r2SCAN+rVV10 gives the (100) surface of (SF3)(BF4) (P-4) an E_vac − E_VBM of 9.47 eV.
r2SCAN+rVV10 gives the (100) surface of BiV3O9 (C2/c) an E_vac − E_VBM of 6.28 eV.
r2SCAN+rVV10 predicts that the (001) surface of CuHg2GaTe4 (P-42m) has an E_vac − E_VBM of 4.91 eV.
DFT-r2SCAN gives the (11-20) surface of MgBeMn2Ga3AlMo3O16 (P3m1) an E_vac − E_VBM of 4.98 eV.
r2SCAN+rVV10 predicts that the (100) surface of NaZnMoO4(OH) (Pnma) has an E_vac − E_VBM of 6.90 eV.
DFT-r2SCAN gives the (101) surface of tetragonal scheelite bismuth vanadate an E_vac − E_VBM of 6.30 eV.
DFT-r2SCAN predicts that the (010) surface of Ba3AlO4F (Pnma) has an E_vac − E_VBM of 3.43 eV.
DFT-r2SCAN gives the (001) surface of Cu2AuVSe4 (P-42m) an E_vac − E_VBM of 4.73 eV.
DFT-r2SCAN predicts that the (100) surface of Er2SiO4Se (Pbcm) (remark: 4f levels left out) has an E_vac − E_VBM of 5.78 eV.
r2SCAN+rVV10 predicts that the (201) surface of ordered Cs2Te1.5S1.5 (P21/m) has an E_vac − E_VBM of 3.90 eV.
DFT-r2SCAN gives the (010) surface of fergusonite gadolinium niobate an E_vac − E_VBM of 7.62 eV.
r2SCAN+rVV10 predicts that the (100) surface of LiBiSiS4 (P4/nbm) has an E_vac − E_VBM of 6.70 eV.
DFT-r2SCAN gives the (121) surface of PrScO3 (Pnma) (remark: 4f levels left out) an E_vac − E_VBM of 6.14 eV.
DFT-r2SCAN predicts that the (10-2) surface of GdTaO3 (P21) has an E_vac − E_VBM of 3.07 eV.
DFT-r2SCAN predicts that the (001) surface of Rb2Si4O9 (P-1) has an E_vac − E_VBM of 5.38 eV.
r2SCAN+rVV10 gives the (010) surface of Ag2MgGeTe4 (Pc) an E_vac − E_VBM of 5.46 eV.